A surface Co atom (bonded to 9 Co, and to B of the adsorbate; level with the adsorbate-free surface's top heavy atom; one of 3 alike) beside reacted BCl3 (split into BCl (on Co) and 2 × Cl (on Co)) on bare Co(0001) (coverage 1.19 per nm²) was studied in RPBE ΔSCF on r²SCAN+rVV10 geometries (remark: its lab check passed, but had no case like this; other products may be lower; about the mean of a spin-split line), where its Co 2p3/2 core-level shift with respect to the substrate line equals -0.10 eV.
Within PBEsol ΔSCF on r²SCAN+rVV10 geometries, a surface Co atom (bonded to 7 Si, and to C of the adsorbate; 0.2 Å below the adsorbate-free surface's top heavy atom) beside intact adsorbed Mo(CO)6 on bare CoSi2(111), ending in a Si-Co-Si trilayer (coverage 0.91 per nm²) (remark: its lab check passed, but had no case like this; at best metastable, as a reacted form is lower) is found to have a Co 2p3/2 core-level shift with respect to the substrate line of 0.41 eV.